r²SCAN gives CoNbB (P6̄2m, #189) a n(Nb 4d) per atom summed over filled states of 4.2, a centre of gravity of the occupied Nb 4d states with respect to the Fermi energy of -3.36 eV, a n(Co 3d) per atom summed over filled states of 7.7, a centre of gravity of the occupied Co 3d states with respect to the Fermi energy of -2.79 eV, a n(B 2p) per atom summed over filled states of 2.7 and a centre of gravity of the occupied B 2p states with respect to the Fermi energy of -3.79 eV. r²SCAN predicts that Zn₂AgCa₅ (I4/mcm, #140) has a n(Ag 4d) per atom summed over filled states of 9.9, a centre of gravity of the occupied Ag 4d states with respect to the Fermi energy of -4.87 eV, a n(Zn 3d) per atom summed over filled states of 10 and a centre of gravity of the occupied Zn 3d states with respect to the Fermi energy of -7.37 eV. r²SCAN gives TlPaF6 (R-3m) a n(Tl 6s) per atom summed over filled states of 1.9, a centroid of the occupied Tl 6s PDOS (E_VBM = 0) of -1.42 eV, a n(Tl 6p) per atom summed over filled states of 0.3, a centroid of the occupied Tl 6p PDOS (E_VBM = 0) of -3.41 eV, a n(Pa 6d) per atom summed over filled states of 1.3 and a centroid of the occupied Pa 6d PDOS (E_VBM = 0) of -3.73 eV. r²SCAN predicts that Pt₈Co₂V (C2/m, #12) has a n(V 3d) per atom summed over filled states of 3.7, a centre of gravity of the occupied V 3d states with respect to the Fermi energy of -2.38 eV, a n(Co 3d) per atom summed over filled states of 7.6, a centre of gravity of the occupied Co 3d states with respect to the Fermi energy of -2.64 eV, a n(Pt 5d) per atom summed over filled states of 9.0 and a centre of gravity of the occupied Pt 5d states with respect to the Fermi energy of -3.73 eV.